C₂₁H₁₂OS₂ (P2/c, #13) by r2SCAN+rVV10 => distance between the nearest carbon and hydrogen atoms 1.08 angstrom, distance between the nearest carbon and oxygen atoms 1.22 angstrom, nearest-neighbour C–C distance 1.38 angstrom, distance between the nearest carbon and sulfur atoms 1.70 angstrom
Zn2Ga (Pnma) by r2SCAN meta-GGA => distance between the nearest zinc and gallium atoms 2.45 angstrom
Cs3RbH4 (I4/mmm) by r2SCAN+rVV10 => distance between the nearest rubidium and hydrogen atoms 2.97 angstrom, distance between the nearest cesium and hydrogen atoms 3.11 angstrom
TiV4W2 (P1) by r2SCAN meta-GGA => distance between the nearest vanadium and tungsten atoms 2.62 angstrom, distance between the nearest titanium and vanadium atoms 2.63 angstrom, nearest-neighbour V–V distance 2.63 angstrom
SrAg₂BiF₈ (P1̄, #2) by r2SCAN meta-GGA => distance between the nearest silver and fluorine atoms 2.19 angstrom, distance between the nearest bismuth and fluorine atoms 2.32 angstrom, distance between the nearest strontium and fluorine atoms 2.47 angstrom
NbWO₅ (C2/c, #15) by r2SCAN+U => distance between the nearest tungsten and oxygen atoms 1.87 angstrom, distance between the nearest niobium and oxygen atoms 1.91 angstrom
SrRhSn (P4/nmm, #129) by r2SCAN+rVV10 => distance between the nearest rhodium and tin atoms 2.67 angstrom, distance between the nearest strontium and rhodium atoms 3.26 angstrom
Zr₃TaZn₈ (R3m, #160) by r2SCAN meta-GGA => nearest-neighbour Zn–Zn distance 2.53 angstrom, distance between the nearest zirconium and zinc atoms 2.95 angstrom, distance between the nearest tantalum and zinc atoms 2.97 angstrom
GdDyZn₂As₂O₂ (P4mm, #99) by r2SCAN meta-GGA => distance between the nearest dysprosium and oxygen atoms 2.24 angstrom, distance between the nearest gadolinium and oxygen atoms 2.28 angstrom, distance between the nearest zinc and arsenic atoms 2.54 angstrom
C₈H₆O₂ (P2₁/c, #14) by r2SCAN+rVV10 => distance between the nearest carbon and hydrogen atoms 1.08 angstrom, distance between the nearest carbon and oxygen atoms 1.22 angstrom, nearest-neighbour C–C distance 1.38 angstrom
C₈H₅F₃O₂ (P2₁/c, #14) by r2SCAN+rVV10 => distance between the nearest hydrogen and oxygen atoms 1.01 angstrom, distance between the nearest carbon and hydrogen atoms 1.08 angstrom, distance between the nearest carbon and oxygen atoms 1.23 angstrom, distance between the nearest carbon and fluorine atoms 1.35 angstrom, nearest-neighbour C–C distance 1.39 angstrom
CsB₃S₅ (P2₁2₁2₁, #19) by r2SCAN meta-GGA => distance between the nearest boron and sulfur atoms 1.79 angstrom, distance between the nearest cesium and sulfur atoms 3.57 angstrom